Simulation summary

Within SevenNet-l3i5 (machine-learned potential), LaMnRuP2 [I-4m2] is found to have a volume of 17 Å³/atom.